First-principles data

Formula & Space group & System & Method & Remark & Result & expt. \\
\hline
cubic indium(III) oxide & - & O–O complex (O$_\text{i}$–O$_\text{i}$), in its lowest form at each charge & DD-r²SCAN & not checked against measurements & (0/+) level relative to the valence band maximum 1.52 eV; pressure dependence of the (+1/0) level above E$_V$, d(E$_T$ − E$_V$)/dP -9 meV/GPa; pressure coefficient of E$_C$ − ε(+1/0) 44 meV/GPa & - \\
InGaZnO4 & P2/m & Al on Ga's site next to a vacancy of O, with its cations ordered, on the O site with 1 Ga + 3 In neighbours at a mean 2.15 Å, net spin 1 μB at charge +1 and 0 μB at charge 0, in a metastable form at charge 0 & HISS & one charge is never the lowest (negative U); the pair isn't bound at some charges; this method missed its lab check & (0/+) level relative to the valence band maximum 3.51 eV; (0/+) level's depth below the conduction band minimum 0.53 eV & - \\
Si (silicon) & - & Al–Al complex (Al$_\text{Si}$–Al$_\text{Si}$), in its lowest form at each charge & HSE & the pair may not be bound & (2-/-) level relative to the valence band maximum 1.05 eV; pressure dependence of the (-1/-2) level above E$_V$, d(E$_T$ − E$_V$)/dP -2 meV/GPa; pressure coefficient of E$_C$ − ε(-1/-2) -16 meV/GPa & - \\
CO incorporated substitutionally on the selenium sublattice of a free-standing InSe monolayer & - & - & HSE & the same atoms are lower as another defect; such values missed their lab check & (0/+) level relative to the valence band maximum 0.83 eV; (0/+) level's depth below the conduction band minimum 1.44 eV; (+1/0) charge transition level relative to the vacuum level -5.60 eV; (-/0) level relative to the valence band maximum 2.29 eV; (-/0) level's depth below the conduction band minimum -0.02 eV; (0/-1) charge transition level relative to the vacuum level -4.14 eV & - \\
monoclinic zirconium dioxide & - & substitutional Os impurity at the Zr site, net spin 2 μB at charge +2 and 3 μB at charge +1 & HSE & - & (+/2+) level relative to the valence band maximum 1.37 eV; (+/2+) level's depth below the conduction band minimum 3.92 eV & - \\
molybdenite (molybdenum disulphide) & P6$_3$/mmc, No. 194 & substitutional Br impurity at the S site & HSE & this method missed its lab check & (0/+) level relative to the valence band maximum 0.87 eV; (0/+) level's depth below the conduction band minimum 0.57 eV & - \\
ordered Ge$_{0.25}$Si$_{0.75}$ & P$\bar{4}$m2, No. 115 & substitutional Pt impurity at the Si site, an ordered alloy, on the 1c site with 4 Si neighbours at a mean 2.36 Å & G0W0@r²SCAN + r²SCAN relaxation energies & spin-orbit coupling matters here, and is left out; less sure for a partly filled d or f shell; not converged with the cell's size; not checked against measurements & (0/+) level relative to the valence band maximum 0.33 eV; (-/0) level relative to the valence band maximum 0.73 eV & - \\
Sn_Ga defect in a free-standing GaTe monolayer & - & - & r²SCAN+rVV10 & such values missed their lab check & (0/+) level relative to the valence band maximum 1.16 eV; (0/+) level's depth below the conduction band minimum 0.69 eV; (+1/0) charge transition level relative to the vacuum level -4.38 eV; (-/0) level relative to the valence band maximum 1.64 eV; (-/0) level's depth below the conduction band minimum 0.21 eV; (0/-1) charge transition level relative to the vacuum level -3.90 eV & - \\
monolayer puckered SnSe (free-standing) containing Sn_Se & - & - & HSE & one charge is never the lowest in HSE06 (negative U); an unsure charge correction; such values missed their lab check & (+/2+) level relative to the valence band maximum 0.36 eV; (+/2+) level's depth below the conduction band minimum 1.24 eV; (+2/+1) charge transition level relative to the vacuum level -4.41 eV & - \\
wurtzite AlN & P63mc & Ti on Al's site, in its lowest form at each charge & DD-r²SCAN & not checked against measurements & (0/+) level relative to the valence band maximum 3.96 eV; pressure dependence of the (+1/0) level above E$_V$, d(E$_T$ − E$_V$)/dP 14 meV/GPa; pressure coefficient of E$_C$ − ε(+1/0) 30 meV/GPa & - \\
monoclinic hafnia & - & substitutional Zr impurity at the Hf site & r²SCAN with HSE06 band edges & less sure for a partly filled d or f shell; a charge may not be stable; the host's gap may be too narrow & (2-/-) level relative to the valence band maximum 5.63 eV; (2-/-) level's depth below the conduction band minimum 0.05 eV & - \\
4H-silicon carbide & P6$_3$mc, No. 186 & Mg–vacancy complex (Mg$_\text{Si}$–V$_\text{C}$), on the hexagonal site of C and the quasi-cubic site of Si, net spin 0 μB at charge 0 and 1 μB at charge -1 & HISS & this method missed its lab check & (-/0) level relative to the valence band maximum 2.58 eV; (-/0) level's depth below the conduction band minimum 1.10 eV & - \\
S_Zr point defect in suspended monolayer 1T-ZrS$_2$ & - & - & rev-vdW-DF2 & such values missed their lab check & (2-/0) level relative to the valence band maximum 1.28 eV; (2-/0) level's depth below the conduction band minimum -0.14 eV; (0/-2) charge transition level relative to the vacuum level -5.31 eV & - \\
GaN (gallium(III) nitride) & - & substitutional Ca impurity at the Ga site, net spin 1 μB at charge 0 and 0 μB at charge -1 & HISS & this method missed its lab check & (-/0) level relative to the valence band maximum 0.85 eV; (-/0) level's depth below the conduction band minimum 3.21 eV & GaN (P63mc): defect level above the valence band = 169 meV (for Ca, acceptor, ion-implanted, approximate) \\
beta-silicon nitride & P6$_3$/m, No. 176 & Pt interstitial, net spin 0 μB at charge +2 and 1 μB at charge +1 & HISS & the spin is unsure; this method missed its lab check & (+/2+) level relative to the valence band maximum 1.32 eV; (+/2+) level's depth below the conduction band minimum 5.31 eV & - \\
cubic boron arsenide & - & H interstitial, in its lowest form at each charge & r²SCAN & not checked against measurements & (0/+) level relative to the valence band maximum 0.32 eV; pressure dependence of the (+1/0) level above E$_V$, d(E$_T$ − E$_V$)/dP 2 meV/GPa; pressure coefficient of E$_C$ − ε(+1/0) -9 meV/GPa & - \\